transition-state theory on optB88-vdW//r²SCAN+rVV10 run on amorphous HfO2 with 6.7 OH per nm², (dimethylamino)dimethyl(octyl)silane adsorbed, 2.39 nm² cell, gas at 10 Pa (remark: not checked against measurements; includes a rearrangement of the surface; one patch of a glass that a learned potential made) finished: log10 of the fractional coverage of physisorbed or chemisorbed intact molecules in equilibrium with the gas at 250 °C, not counting reactions = 0.0